fluorine-passivated Si(100)-2×1 surface with one fluorine atom on each dimer atom, etch step (*O)2(*SiF)SiF + HF(g) → (*O)2SiF2 + *SiHF (HF breaking the Si-Si dimer bond; O inserted in two of its back bonds), lateral cell size: 1.18 nm² by HSE06-D3(BJ)//r2SCAN+rVV10 with a CCSD(T) cluster correction (remark: r2SCAN+rVV10 missed its lab check on barriers) => activation barrier (from the adsorbed state) 1.96 eV, transition-state energy (relative to the separated reactants) 1.73 eV, reverse barrier 3.80 eV, overall barrier (largest rise from any state to a later one) 1.96 eV